When FeOTe [Pmma] is calculated with r²SCAN+rVV10, the states at the Fermi level is 0.56 per eV per atom.

We ran DFT (r2SCAN) on ZnRh₄Zr₂Mg [R3̄m] and found that its states at the Fermi level is 0.21 per eV per atom.